DFT results

According to DFT-PBEsol, a neutral Al vacancy (next to 2 Al, 4 Ga and 6 Ti) in TiGaAl (space group I41md) (24-atom cell) has a mean outward relaxation of the nearest neighbours around the defect of -0.041 angstrom and a max. displacement of host atoms of 0.098 angstrom.
According to DFT-PBEsol, neutral antisite Sn on the Si sublattice (site 1 of 2) in SnGe9Si2 (space group P3m1) (36-atom cell) has a mean outward relaxation of the nearest neighbours around the defect of 0.175 angstrom and a max. displacement of host atoms of 0.181 angstrom.
According to DFT (r2SCAN), neutral antisite Sc on the La sublattice in LaScAl2O6 (space group Imm2) (40-atom cell) has a mean outward relaxation of the nearest neighbours around the defect of -0.207 angstrom and a max. displacement of host atoms of 0.347 angstrom.
At the PBE+D3(BJ) level, a neutral Bi vacancy (site 3 of 4) in Bi4S3Te3 (space group Cm) (30-atom cell) shows a mean outward relaxation of the nearest neighbours around the defect of 0.257 angstrom and a max. displacement of host atoms of 0.860 angstrom.